crystal; space group; case; theory; remark; result
LaAsO4; I41/a; holes; HSE06 + spin-orbit coupling; The holes are so heavy that they may hop rather than move in bands, which the calculation assumes; "Seebeck coefficient (1e+18 cm⁻³ doping, 900 K) 909 μV K⁻¹; Seebeck coefficient (1e+19 cm⁻³ doping, 900 K) 710 μV K⁻¹; Seebeck coefficient (1e+20 cm⁻³ doping, 900 K) 512 μV K⁻¹; Seebeck coefficient (1e+21 cm⁻³ doping, 900 K) 314 μV K⁻¹"
AgF3Zn; #167; positive charge carriers (holes); r2SCAN + spin-orbit coupling; The holes are so heavy that they may hop rather than move in bands, which the calculation assumes; "Seebeck coefficient (1e+18 cm⁻³ doping, 900 K) 950 μV K⁻¹; Seebeck coefficient (1e+19 cm⁻³ doping, 900 K) 752 μV K⁻¹; Seebeck coefficient (1e+20 cm⁻³ doping, 900 K) 553 μV K⁻¹; Seebeck coefficient (1e+21 cm⁻³ doping, 900 K) 354 μV K⁻¹"
BeMgTe2; #31; positive charge carriers (holes); r2SCAN + spin-orbit coupling; -; "Seebeck coefficient (1e+18 cm⁻³ doping, 900 K) 623 μV K⁻¹; Seebeck coefficient (1e+19 cm⁻³ doping, 900 K) 427 μV K⁻¹; Seebeck coefficient (1e+20 cm⁻³ doping, 900 K) 242 μV K⁻¹; Seebeck coefficient (1e+21 cm⁻³ doping, 900 K) 98 μV K⁻¹"
O3PY3; #12; positive charge carriers (holes); HSE06 + spin-orbit coupling; -; "Seebeck coefficient (1e+18 cm⁻³ doping, 900 K) 683 μV K⁻¹; Seebeck coefficient (1e+19 cm⁻³ doping, 900 K) 484 μV K⁻¹; Seebeck coefficient (1e+20 cm⁻³ doping, 900 K) 287 μV K⁻¹; Seebeck coefficient (1e+21 cm⁻³ doping, 900 K) 97 μV K⁻¹"
orthorhombic PdSe2; -; conduction electrons; HSE06 + spin-orbit coupling; -; "Seebeck coefficient (1e+18 cm⁻³ doping, 900 K) -130 μV K⁻¹; Seebeck coefficient (1e+19 cm⁻³ doping, 900 K) -350 μV K⁻¹; Seebeck coefficient (1e+20 cm⁻³ doping, 900 K) -250 μV K⁻¹; Seebeck coefficient (1e+21 cm⁻³ doping, 900 K) -106 μV K⁻¹"
InSbSe2; #166; conduction electrons; r2SCAN + spin-orbit coupling; The undoped crystal's own electrons and holes change the coefficient by 10 μV/K or more up to 10²⁰ per cm³ at 300 K, up to 10²⁰ at 600 K and up to 10²⁰ at 900 K, and the second set's often at heavier doping and lower temperature too. Those values, of which some even have their sign reversed, hang on the overlap, and on giving electrons and holes the same relaxation time. r2SCAN can close a real gap. HSE06 gives these bands no gap; "Seebeck coefficient (1e+18 cm⁻³ doping, 900 K) 31 μV K⁻¹; Seebeck coefficient (1e+19 cm⁻³ doping, 900 K) 26 μV K⁻¹; Seebeck coefficient (1e+20 cm⁻³ doping, 900 K) -21 μV K⁻¹; Seebeck coefficient (1e+21 cm⁻³ doping, 900 K) -94 μV K⁻¹"
BaIn2P2; P21/m; electrons; r2SCAN + spin-orbit coupling; The undoped crystal's own electrons and holes change the coefficient by 10 μV/K or more up to 10¹⁸ per cm³ at 900 K, and the second set's often at heavier doping and lower temperature too. Those values hang on the gap, and on giving electrons and holes the same relaxation time. r2SCAN usually makes a gap too narrow. HSE06 gives these bands a gap of 0.96 eV; "Seebeck coefficient (1e+18 cm⁻³ doping, 900 K) -338 μV K⁻¹; Seebeck coefficient (1e+19 cm⁻³ doping, 900 K) -342 μV K⁻¹; Seebeck coefficient (1e+20 cm⁻³ doping, 900 K) -163 μV K⁻¹; Seebeck coefficient (1e+21 cm⁻³ doping, 900 K) -66 μV K⁻¹"
AgSSb; #62; conduction electrons; HSE06 + spin-orbit coupling; -; "Seebeck coefficient (1e+18 cm⁻³ doping, 900 K) -288 μV K⁻¹; Seebeck coefficient (1e+19 cm⁻³ doping, 900 K) -419 μV K⁻¹; Seebeck coefficient (1e+20 cm⁻³ doping, 900 K) -237 μV K⁻¹; Seebeck coefficient (1e+21 cm⁻³ doping, 900 K) -67 μV K⁻¹"
GeIn2S; #122; conduction electrons; r2SCAN + spin-orbit coupling; The undoped crystal's own electrons and holes change the coefficient by 10 μV/K or more up to 10¹⁸ per cm³ at 600 K and up to 10¹⁸ at 900 K, and the second set's often at heavier doping and lower temperature too. Those values hang on the gap, and on giving electrons and holes the same relaxation time. r2SCAN usually makes a gap too narrow. HSE06 gives these bands a gap of 0.70 eV; "Seebeck coefficient (1e+18 cm⁻³ doping, 900 K) -156 μV K⁻¹; Seebeck coefficient (1e+19 cm⁻³ doping, 900 K) -116 μV K⁻¹"
O3SbY3; #12; conduction electrons; r2SCAN + spin-orbit coupling; The undoped crystal's own electrons and holes change the coefficient by 10 μV/K or more up to 10¹⁹ per cm³ at 600 K and up to 10²⁰ at 900 K, and the second set's often at heavier doping and lower temperature too. Those values, of which some even have their sign reversed, hang on the gap, and on giving electrons and holes the same relaxation time. r2SCAN usually makes a gap too narrow. HSE06 gives these bands a gap of 0.95 eV; "Seebeck coefficient (1e+18 cm⁻³ doping, 900 K) 388 μV K⁻¹; Seebeck coefficient (1e+19 cm⁻³ doping, 900 K) 218 μV K⁻¹; Seebeck coefficient (1e+20 cm⁻³ doping, 900 K) -342 μV K⁻¹; Seebeck coefficient (1e+21 cm⁻³ doping, 900 K) -181 μV K⁻¹"
Ag2La2O2SeTe; #99; positive charge carriers (holes); r2SCAN + spin-orbit coupling; -; "Seebeck coefficient (1e+18 cm⁻³ doping, 900 K) 642 μV K⁻¹; Seebeck coefficient (1e+19 cm⁻³ doping, 900 K) 445 μV K⁻¹; Seebeck coefficient (1e+20 cm⁻³ doping, 900 K) 261 μV K⁻¹; Seebeck coefficient (1e+21 cm⁻³ doping, 900 K) 125 μV K⁻¹"
Na2S5; Pnma; electrons; HSE06 + spin-orbit coupling; -; "Seebeck coefficient (1e+18 cm⁻³ doping, 900 K) -766 μV K⁻¹; Seebeck coefficient (1e+19 cm⁻³ doping, 900 K) -568 μV K⁻¹; Seebeck coefficient (1e+20 cm⁻³ doping, 900 K) -370 μV K⁻¹; Seebeck coefficient (1e+21 cm⁻³ doping, 900 K) -172 μV K⁻¹"